Simulation summary

Task: estimate the DFT (LDA) result for polar orthorhombic (Pca21) Hf0.5Zr0.5O2 with La on 3.12% of the cation sites, Gd on 3.12% of the cation sites and compensating vacancies on 1.56% of the O sites (stress-free, one quasi-random Hf15Zr15LaGdO63 cell, uniform polarization reversal through the tetragonal structure) (remark: not checked against measurements).
Answer: energy barrier for polarization reversal 48.3 meV per formula unit, E_reversed − E_initial (dopants fixed in place) 29.0 meV per formula unit and half the switched polarization along c 50.1 μC/cm2

Task: estimate the HSE06 on r2SCAN+rVV10 geometries result for Mg-substituted polar orthorhombic Hf0.5Zr0.5O2 with Mg on 6.25% of cation sites and 3.12% of the O sites vacant to compensate it (ε = -2% (biaxial), (111) film, Hf15Zr15Mg2O62 SQS supercell, uniform P reversal along the tetragonal-mediated path) (remark: not checked against measurements; the tetragonal structure is distorted).
Answer: energy barrier for polarization reversal 20.2 meV per formula unit

Q: What does DFT-PBEsol give for wurtzite ZnO alloyed with Cd at 25% of the cation sites ((0001) film, -2% biaxial strain, Zn36Cd12O48 SQS cell, homogeneous polarization switching via the h-BN-like structure) (remark: not checked against measurements)?
A: The energy barrier for polarization reversal is 301.4 meV per formula unit and the E_reversed − E_initial (dopants fixed in place) is 0.7 meV per formula unit.

Task: estimate the r2SCAN+rVV10 result for wurtzite AlN with Mg on 8.33% of the cation sites and Hf on 8.33% of the cation sites ((0001) film at -1% biaxial strain, one quasi-random Al40Mg4Hf4N48 cell, lowest unconstrained path found for polarization reversal in 48 formula units) (remark: not checked against measurements).
Answer: energy barrier for polarization reversal 88.5 meV per formula unit

Task: estimate the DFT-r2SCAN result for polar orthorhombic HfO2 (space group 29) with a cation-site Ce fraction of 12.5% ((001)-oriented film at +2% epitaxial strain, biaxial, one Hf28Ce4O64 special quasirandom structure, uniform switching through the Pbcm phase, oxygen ions passing through the cation planes) (remark: not checked against measurements).
Answer: energy barrier for polarization reversal 186.6 meV per formula unit, E_reversed − E_initial (dopants fixed in place) -0.2 meV per formula unit and half the switched polarization along c 76.0 μC/cm2

Q: What does r2SCAN+rVV10 give for wurtzite AlN co-doped with Zn (16.7% of cation sites) and Ge (16.7% of cation sites) (zero stress, one Al32Zn8Ge8N48 SQS supercell, coherent switching path through the planar layered-hexagonal structure) (remark: not checked against measurements)?
A: The energy barrier for polarization reversal is 334.7 meV per formula unit, the E_reversed − E_initial (dopants fixed in place) is -3.2 meV per formula unit and the half the switched polarization along c is 136.1 μC/cm2.

Task: estimate the r2SCAN+rVV10 result for Be-substituted polar orthorhombic HfO2 with Be on 3.12% of cation sites and 1.56% of the O sites vacant to compensate it (ε = 0% (biaxial), (001) film, Hf31BeO63 SQS supercell, uniform P reversal along the tetragonal-mediated path) (remark: not checked against measurements; the tetragonal structure is distorted).
Answer: energy barrier for polarization reversal 53.8 meV per formula unit, E_reversed − E_initial (dopants fixed in place) 5.9 meV per formula unit and half the switched polarization along c 50.2 μC/cm2

Task: estimate the HSE06 on r2SCAN+rVV10 geometries result for polar o-Hf0.5Zr0.5O2 co-doped on the cation sublattice with Y (6.25%) and W (3.12%) (stress-free, single Zr15Hf14Y2WO64 special quasirandom structure, collective polarization reversal through the Pbcm intermediate with oxygen crossing the cation planes) (remark: not checked against measurements).
Answer: energy barrier for polarization reversal 178.9 meV per formula unit